compound; space group; system; theory; remark; result; expt.
Ga2Al4P3As3; Pm; neutral vacancy on the Al sublattice (site 1 of 4), 24-atom cell; DFT (LDA); doubtful; "total magnetization of the cell 0.000 μ_B; maximum site-projected spin moment 0.000 μ_B"; -
BaSrO2; P-6m2; -; rigid-ion Morse (force field); -; volume per atom 18.9 A^3/atom; -
C38-type MnAlGe; -; Sn substitutional on Ge, 1 in 8; DFT-PBEsol; -; "density of states N(E) averaged over approximately EF ± 0.4 eV 0.544 states/eV per atom; spin polarization around the Fermi energy -37.85 %; total magnetization of the cell 14.01 μ_B; maximum site-projected spin moment 1.866 μ_B"; -
Mg2TiSiN4; Pmn21; P substitutional on N (site 1 of 3), 1 in 16; DFT (r2SCAN); -; ΔE_sub 3.45 eV; -
CdZn2O3; I-4m2; (100)-oriented surface, 5.0 Å film; hybrid DFT (HSE06); -; ionization energy 6.27 eV; -
Sc4Sb3S; Cmmm; -; DFT (LDA); doubtful: it includes the strain energy of another functional's geometry; formation enthalpy -1.22 eV per atom; -
Ba8AuIn2; C2/m; (001) surface, 7.6 Å film; DFT-PBEsol; -; WF 2.59 eV; -
CuAu-ordered CuInS2; P-4m2; -; HSEsol; -; "calculated widest DOS gap near the Fermi level EF 1.184 eV; calculated HOMO-LUMO gap 1.184 eV"; CuInS2 (tetragonal, I-42d): band gap 1.5 eV (direct)
HfAsP; P4/nmm; (100)-oriented surface, 7.2 Å film; HISS; doubtful; density of states N(E) averaged over approximately EF ± 0.2 eV 0.430 states/eV per atom; -
MnPt2Se6; -; neutral antisite Se on the Pt sublattice in a sheet, 27-atom cell, from the pure elements; r2SCAN+rVV10; doubtful: it includes the strain energy of another functional's geometry; ΔEf 1.84 eV; -
Ba2Pd6SiAs; R-3m; -; hybrid DFT (HSE06); -; density of states N(E) averaged over approximately EF ± 0.2 eV 0.341 states/eV per atom; -
TaIrZn2; F-43m; (110)-oriented surface, 8.7 Å film; DFT (r2SCAN); -; WF 4.65 eV; -
V4N3; I4/mmm; (100)-oriented surface, 8.1 Å film; DFT-PBEsol; -; density of states N(E) averaged over approximately EF ± 0.2 eV 0.788 states/eV per atom; -
YAu; Cmcm; (100) surface, 9.2 Å film; DFT-PBEsol; -; density of states N(E) averaged over approximately EF ± 0.2 eV 0.660 states/eV per atom; -
Ga8Sn; I4/mmm; -; HSE12; -; density of states N(E) averaged over approximately EF ± 0.2 eV 0.331 states/eV per atom; -
CaRh2GaSi; I4mm; (100)-oriented surface, 6.2 Å film; r2SCAN+D3(BJ); -; surface formation energy 1.99 J/m^2; -